Computed values

Calculations on AsLaSSr [R3m] with MACE-MPA-0+D3(BJ) (machine-learned potential) yield a G_VRH of 35.92 GPa, an isotropic Young's modulus in the Voigt–Reuss–Hill (VRH) scheme of 89.09 GPa, an elastic modulus C11 of 103.9 GPa, an elastic modulus C12 of 30.38 GPa, an elastic modulus C13 of 40.21 GPa and an elastic modulus C33 of 85.03 GPa.
With PET-OMat-S (machine-learned potential), we obtain for C2Hf2Ti [C2/m] a G_VRH of 117.2 GPa, an isotropic Young's modulus in the Voigt–Reuss–Hill (VRH) scheme of 286.6 GPa, a Voigt-Reuss-Hill Poisson ratio ν_VRH of 0.223, a longitudinal sound velocity vl (polycrystalline) of 5.701 km s⁻¹, an aggregate shear-wave velocity VS of 3.406 km s⁻¹ and an elastic Debye temperature θD of 464.5 K.
With Stillinger-Weber (force field), we obtain for Zn5Hg3Se4Te4 [Cm] a G_VRH of 23.56 GPa, an isotropic Young's modulus in the Voigt–Reuss–Hill (VRH) scheme of 62.66 GPa, a highest zone-center phonon frequency of the computed cell of 303.1 cm⁻¹, an alloy formation enthalpy from the P3m1 parent compounds Zn2SeTe and Hg2SeTe of 12.75 meV per atom, a Voigt-Reuss-Hill Poisson ratio ν_VRH of 0.330 and a longitudinal sound velocity vl (polycrystalline) of 3.732 km s⁻¹.
With DFT (PBEsol), we obtain for Au2PbY2 [P42/mnm] a G_VRH of 35.02 GPa, an isotropic Young's modulus in the Voigt–Reuss–Hill (VRH) scheme of 92.37 GPa, an elastic modulus C11 of 121.4 GPa, an elastic modulus C12 of 75.59 GPa, an elastic modulus C13 of 61.17 GPa and an elastic modulus C33 of 126.8 GPa.
With SevenNet-0 (machine-learned potential), we obtain for Co3Cu3W2 [R32] a G_VRH of 36.77 GPa, an isotropic Young's modulus in the Voigt–Reuss–Hill (VRH) scheme of 103.7 GPa, an elastic modulus C11 of 226.8 GPa, an elastic modulus C12 of 160.8 GPa, an elastic modulus C13 of 169.8 GPa and an elastic modulus C33 of 290.3 GPa.
Calculations on F2Li5NaTe2 [I4/mmm] with DFT (PBEsol) yield a G_VRH of 28.41 GPa, an isotropic Young's modulus in the Voigt–Reuss–Hill (VRH) scheme of 68.98 GPa, a highest zone-center phonon frequency of the computed cell of 443.3 cm⁻¹, an alloy formation enthalpy from the Pm-3m parent compounds Na3TeF and Li3TeF of 25.55 meV per atom, a Voigt-Reuss-Hill Poisson ratio ν_VRH of 0.214 and a longitudinal sound velocity vl (polycrystalline) of 4.567 km s⁻¹.
With PET-OMat-S (machine-learned potential), we obtain for CoCuNi2Pt4 [P4mm] a G_VRH of 81.01 GPa, an isotropic Young's modulus in the Voigt–Reuss–Hill (VRH) scheme of 213.7 GPa, an elastic modulus C11 of 337.8 GPa, an elastic modulus C12 of 113.9 GPa, an elastic modulus C13 of 156.4 GPa and an elastic modulus C33 of 245.8 GPa.
With PET-OMat-S (machine-learned potential), we obtain for Nb5Ni9Ti [Cm] a G_VRH of 46.92 GPa, an isotropic Young's modulus in the Voigt–Reuss–Hill (VRH) scheme of 129.7 GPa, a highest zone-center phonon frequency of the computed cell of 250.9 cm⁻¹, an alloy formation enthalpy from the C2/m parent compounds Ti2Ni3 and Nb2Ni3 of 2.276 meV per atom, a Voigt-Reuss-Hill Poisson ratio ν_VRH of 0.382 and a longitudinal sound velocity vl (polycrystalline) of 5.380 km s⁻¹.